Compound	Symmetry	Method	Result
ZrRuB₄	Cmmm, No. 65	DFT-r2SCAN	mean Bader charge (Zr) 1.91 e; mean Bader charge (Ru) -0.05 e; mean Bader charge (B) -0.47 e
ScNi₂Rh	P4/mmm, No. 123	DFT-r2SCAN	mean Bader charge (Sc) 1.54 e; mean Bader charge (Ni) -0.34 e; mean Bader charge (Rh) -0.86 e
C₁₆H₁₅N₃S₂	P-1, No. 2	r²SCAN+rVV10	mean Bader charge (C) 0.08 e; mean Bader charge (H) 0.10 e; mean Bader charge (N) -1.00 e; mean Bader charge (S) 0.11 e
CaCu₂O₂	I4₁/amd, No. 141	DFT-r2SCAN	mean Bader charge (Ca) 1.56 e; mean Bader charge (Cu) 0.51 e; mean Bader charge (O) -1.29 e
K₄Y₃ScTe₈	R-3m, No. 166	r²SCAN+rVV10	mean Bader charge (K) 0.79 e; mean Bader charge (Y) 1.88 e; mean Bader charge (Sc) 1.74 e; mean Bader charge (Te) -1.32 e
CaReN₃	C2/c, No. 15	DFT-r2SCAN	mean Bader charge (Ca) 1.58 e; mean Bader charge (Re) 2.34 e; mean Bader charge (N) -1.31 e
MgZr₂Ge₂	P4/mbm, No. 127	DFT-r2SCAN	mean Bader charge (Mg) 1.43 e; mean Bader charge (Zr) 1.25 e; mean Bader charge (Ge) -1.97 e
SrNiSnAs	Cmcm, No. 63	DFT-r2SCAN	mean Bader charge (Sr) 1.40 e; mean Bader charge (Ni) -0.51 e; mean Bader charge (Sn) -0.05 e; mean Bader charge (As) -0.84 e
Sc₂Ni₆B	R-3m, No. 166	DFT-r2SCAN	mean Bader charge (Sc) 1.58 e; mean Bader charge (Ni) -0.46 e; mean Bader charge (B) -0.37 e
C13H18N8	P-1	r²SCAN+rVV10	mean Bader charge (C) 0.59 e; mean Bader charge (H) 0.10 e; mean Bader charge (N) -1.19 e
D022 TaPd₃	I4/mmm, No. 139	DFT-r2SCAN	mean Bader charge (Ta) 1.59 e; mean Bader charge (Pd) -0.53 e
Hf6Sn2P	P-62m	DFT-r2SCAN	mean Bader charge (Hf) 0.95 e; mean Bader charge (Sn) -1.74 e; mean Bader charge (P) -2.23 e
SrLa₂P₂N₆	P-1, No. 2	DFT-r2SCAN	mean Bader charge (Sr) 1.57 e; mean Bader charge (La) 2.04 e; mean Bader charge (P) 3.19 e; mean Bader charge (N) -2.00 e
K₄CaU₃O₁₂	Im-3m, No. 229	DFT-r2SCAN	mean Bader charge (K) 0.86 e; mean Bader charge (Ca) 1.63 e; mean Bader charge (U) 2.98 e; mean Bader charge (O) -1.17 e
Na3Gd(PO4)2	P-1	DFT-r2SCAN	mean Bader charge (Na) 0.90 e; mean Bader charge (Gd) 2.27 e; mean Bader charge (P) 3.86 e; mean Bader charge (O) -1.59 e
SmDyNBrCl₂	C2/m, No. 12	r²SCAN+rVV10	mean Bader charge (Sm) 2.00 e; mean Bader charge (Dy) 1.98 e; mean Bader charge (N) -1.77 e; mean Bader charge (Br) -0.72 e; mean Bader charge (Cl) -0.75 e
K₂LaBiS₄	P2/m, No. 10	r²SCAN+rVV10	mean Bader charge (K) 0.81 e; mean Bader charge (La) 1.91 e; mean Bader charge (Bi) 1.38 e; mean Bader charge (S) -1.23 e
Ti2VB6	P6/mmm	DFT-r2SCAN	mean Bader charge (Ti) 1.52 e; mean Bader charge (V) 1.32 e; mean Bader charge (B) -0.73 e
NiGeSe₃	C2/m, No. 12	r²SCAN+rVV10	mean Bader charge (Ni) 0.41 e; mean Bader charge (Ge) 0.97 e; mean Bader charge (Se) -0.46 e
Sr4Bi4Mn2Nb4O23	C2/m	r²SCAN+U	mean Bader charge (Sr) 1.61 e; mean Bader charge (Bi) 1.99 e; mean Bader charge (Mn) 1.71 e; mean Bader charge (Nb) 2.88 e; mean Bader charge (O) -1.27 e
Au₂Sb₃	R-3m, No. 166	DFT-r2SCAN	mean Bader charge (Au) -0.56 e; mean Bader charge (Sb) 0.37 e
SrZn₄Si₂	Cmmm, No. 65	DFT-r2SCAN	mean Bader charge (Sr) 1.34 e; mean Bader charge (Zn) 0.03 e; mean Bader charge (Si) -0.73 e
CsRuH₂Cl₈	C2/m, No. 12	r²SCAN+rVV10	mean Bader charge (Cs) 0.89 e; mean Bader charge (Ru) 1.58 e; mean Bader charge (H) 0.38 e; mean Bader charge (Cl) -0.40 e
Sr(OH)I·4H₂O	P-1, No. 2	r²SCAN+rVV10	mean Bader charge (Sr) 1.69 e; mean Bader charge (O) -1.28 e; mean Bader charge (H) 0.61 e; mean Bader charge (I) -0.72 e
Fe₃Co	P2₁/m, No. 11	DFT-r2SCAN	mean Bader charge (Fe) 0.05 e; mean Bader charge (Co) -0.14 e
RbCe₂Se₆	Immm, No. 71	r²SCAN+rVV10	mean Bader charge (Rb) 0.82 e; mean Bader charge (Ce) 1.83 e; mean Bader charge (Se) -0.75 e
Sr₂Rh₃PtGe₄	P-4m2, No. 115	DFT-r2SCAN	mean Bader charge (Sr) 1.40 e; mean Bader charge (Rh) -0.76 e; mean Bader charge (Pt) -0.93 e; mean Bader charge (Ge) 0.11 e
Ca₂NiPd₃	R-3m, No. 166	DFT-r2SCAN	mean Bader charge (Ca) 1.35 e; mean Bader charge (Ni) -0.29 e; mean Bader charge (Pd) -0.80 e
Ag2GaAl6	Immm	DFT-r2SCAN	mean Bader charge (Ag) -0.85 e; mean Bader charge (Ga) -0.45 e; mean Bader charge (Al) 0.36 e
CaO₂	C2/c, No. 15	DFT-r2SCAN	mean Bader charge (Ca) 1.59 e; mean Bader charge (O) -0.80 e
La₁₂Co₅In	Immm, No. 71	DFT-r2SCAN	mean Bader charge (La) 0.76 e; mean Bader charge (Co) -1.46 e; mean Bader charge (In) -1.80 e
Co5Ni2Pt	Pmmn	DFT-r2SCAN	mean Bader charge (Co) 0.18 e; mean Bader charge (Ni) -0.04 e; mean Bader charge (Pt) -0.81 e